Computed values

Compound; Symmetry; System; Functional; Remark; Result
Pb3ZrTi2O9; Cm; Zr vacancy, in the growth that favours it most; r²SCAN with HSE06 band edges; further charges may be stable; "formation energy at the VBM for charge state +1 4.12 eV; formation energy at the VBM for charge state 0 4.31 eV; formation energy at the VBM for charge state -1 5.01 eV; formation energy at the VBM for charge state -2 5.98 eV; formation energy at the VBM for charge state -4 6.71 eV"
GaAs; -; substitutional zinc impurity at the gallium site (Zn_Ga); HSE06; -; μ_spin(q = -1) 0 μB
Al2O3; Pbcn; substitutional manganese impurity at the aluminum site (Mn_Al); HSE06; -; "(+/0) charge transition level above the VBM 2.31 eV; (+/0) charge transition level below the CBM 5.18 eV; (0/-) charge transition level above the VBM 3.66 eV; (0/-) charge transition level below the CBM 3.83 eV"
C14H16N2O8Zn; P-1; -; r²SCAN+rVV10; -; "theoretical band gap energy E_g of the free-standing monolayer 2.07 eV; theoretical minimum vertical band gap of the free-standing layer 2.23 eV"